Computed values

Zn3Pd2Sc3 (P-62m), neutral Pd interstitial, pure-element reservoirs, 24-atom supercell / PET-OMat-S (machine-learned potential) / defect formation energy -1.54 eV
ZrHfSSe3 (P3m1), neutral O in an interstitial position, pure-element reservoirs, 48-atom supercell / DFT-LDA (remark: doubtful: it includes the strain energy of another functional's geometry) / defect formation energy -2.30 eV
Ga6InP7 (R3), neutral P antisite on the Ga site (site 1 of 2), pure-element reservoirs, 28-atom supercell / SOGGA (remark: doubtful: it includes the strain energy of another functional's geometry) / defect formation energy 2.65 eV
Al7P5As2 (R3m), neutral Al interstitial, pure-element reservoirs, 56-atom supercell / vdW-DF-cx (remark: doubtful: it includes the strain energy of another functional's geometry) / defect formation energy 3.51 eV
CsTe2O6 (Fd-3m), neutral Cs vacancy, pure-element reservoirs, 36-atom supercell / HSE (remark: doubtful: it includes the strain energy of another functional's geometry) / defect formation energy 3.50 eV
Ta2Pt9Ag (P4/mmm), neutral Pt vacancy (site 3 of 4), 24-atom cell, from the pure elements / revTPSS (remark: doubtful: it includes the strain energy of another functional's geometry) / defect formation energy 2.57 eV
CdBa2Sb2 (Cmc21), neutral Ba interstitial, pure-element reservoirs, 30-atom supercell / DFT-LDA (remark: doubtful: it includes the strain energy of another functional's geometry) / defect formation energy 0.37 eV
Ru6MgAs4 (P-6m2), neutral Ru vacancy (11-fold site), pure-element reservoirs, 33-atom supercell / HSE (remark: doubtful: it includes the strain energy of another functional's geometry) / defect formation energy 1.34 eV
BaMg8Al4 (I4/mmm), neutral Ba interstitial, 52-atom cell, from the pure elements / PET-MAD-S 1.6 (machine-learned potential) / defect formation energy 2.87 eV
Al2Ga4Ag2Mg3 (P-3m1), neutral Mg vacancy (13-fold site), pure-element reservoirs, 44-atom supercell / r²SCAN / defect formation energy 1.01 eV
Sn2Cd2MgSe5 (Cm), neutral Se vacancy (next to 3 Cd and 3 Mg), pure-element reservoirs, 30-atom supercell / vdW-DF (remark: doubtful: it includes the strain energy of another functional's geometry) / defect formation energy 2.37 eV
SnCu2SrSb2 (P-3m1), neutral Sb vacancy, pure-element reservoirs, 24-atom supercell / vdW-DF-cx (remark: doubtful: it includes the strain energy of another functional's geometry) / defect formation energy 2.65 eV
Rh2RuYC (P4/mmm), neutral Ru antisite on the Rh site, pure-element reservoirs, 30-atom supercell / GGA-PBEsol / defect formation energy 0.42 eV
Ga4In4Se7Te (P1), neutral Se vacancy (site 7 of 7), pure-element reservoirs, 32-atom supercell / rVV10 / defect formation energy 2.22 eV
In4Ca9N (P-1), neutral In vacancy, pure-element reservoirs, 28-atom supercell / GGA-PBEsol / defect formation energy 1.38 eV
K2B2Se7 (P-1), neutral Se vacancy (site 3 of 4), pure-element reservoirs, 44-atom supercell / r²SCAN / defect formation energy 0.72 eV
LiH3O2 (C2/m), neutral O vacancy (4-fold site), pure-element reservoirs, 48-atom supercell / r²SCAN+D4 (remark: doubtful: it includes the strain energy of another functional's geometry) / defect formation energy 4.06 eV
B6N5P (Pmm2), neutral B vacancy (site 2 of 4), 48-atom cell, from the pure elements / PET-OMat-S (machine-learned potential) / defect formation energy 4.64 eV
BaSn2O3 (Pca21), neutral Sn vacancy (site 2 of 2), 24-atom cell, from the pure elements / DFT-LDA (remark: doubtful: it includes the strain energy of another functional's geometry) / defect formation energy 2.68 eV
Nb7TaAsP7 (P2), neutral Nb vacancy (site 3 of 5), pure-element reservoirs, 32-atom supercell / r²SCAN-L (remark: doubtful: it includes the strain energy of another functional's geometry) / defect formation energy 4.04 eV
TeAs2 (P-3m1), neutral As vacancy (site 1 of 3), Te-rich environment, 63 atoms per supercell / rev-vdW-DF2 (remark: doubtful: it includes the strain energy of another functional's geometry) / defect formation energy 1.76 eV
Pt6VTa (P4/mmm), neutral Ta antisite on the Pt site (next to 8 Pt and 4 V), pure-element reservoirs, 32-atom supercell / DFT-LDA (remark: doubtful: it includes the strain energy of another functional's geometry) / defect formation energy -0.20 eV
InNi8Sc3 (P3m1), neutral Sc vacancy (next to 12 Ni and 4 Sc), pure-element reservoirs, 36-atom supercell / HSE (remark: doubtful: it includes the strain energy of another functional's geometry) / defect formation energy 2.42 eV
SnNi4Sr2Sb3 (P-4m2), neutral Ni antisite on the Sb site (4-fold site), pure-element reservoirs, 30-atom supercell / PET-OMat-S (machine-learned potential) / defect formation energy 1.34 eV